Calculations on defect chalcopyrite CdIn2Te4 with PBE yield an E_form of -0.38 eV/atom. Calculations on CsErZnTe3 (Cmcm) (on the r2SCAN+rVV10 structure) with PBE0 (remark: 4f levels left out) yield a calculated band gap of 2.73 eV. When CsErZnTe3 (Cmcm) is measured, the band gap is 2.12 eV (orthorhombic, approximate).